Simulation summary

r2SCAN+rVV10 gives Sb substituting for As in InGa3P3As (space group R3m) (1 in 4) a ΔE<sub>sub</sub> of 1.16 eV. PET-OMAD-S (machine-learned potential) predicts that the (11-20) surface of Hf2ZrTiN4 (space group P3m1) (6.2 Å film) has a surface energy γ of 2.49 J/m^2. r²SCAN predicts that a neutral Ta vacancy defect (next to 12 Co and 4 Ta) in ordered Ta<sub>0.75</sub>Nb<sub>0.25</sub>Co<sub>2</sub> (space group P-4m2, no. 115) (24-atom cell, from the pure elements) has a ΔE<sub>f</sub> of 2.57 eV. PBEsol gives an Al-for-Co substitution (next to 6 Co, 3 Cu and 3 Ni) in Co<sub>4</sub>NiCu (space group R3, no. 146) (1 in 16) (remark: doubtful) a total spin moment m<sub>s</sub> of the cell of 25.78 Bohr magnetons. r2SCAN+D4+SOC gives a (11-20) slab of LaOH (space group R-3m, no. 166) (8.0 Å film) a surface energy γ of 1.00 J/m^2. PBEsol+DMFT gives PdNi6 (space group R-3m) a maximum dynamically screened moment of a d shell in the paramagnetic state of 0.426 Bohr magnetons and a largest instantaneous d-electron local moment of 1.044 Bohr magnetons. optB88-vdW gives a neutral Au-on-As antisite defect in K<sub>3</sub>Au<sub>3</sub>As<sub>2</sub> (space group R-3m, no. 166) (32-atom cell) a calculated maximum gap around the Fermi energy of 0.698 eV and a calculated energy of the lowest unoccupied state relative to the highest occupied state of 0.698 eV. r²SCAN predicts that a neutral Ge-on-Al antisite in YAlGe (space group I4/mmm) (30-atom cell) has a mean outward NN displacement Δr around the defect of 0.010 angstrom and a largest displacement of a host atom of 0.090 angstrom.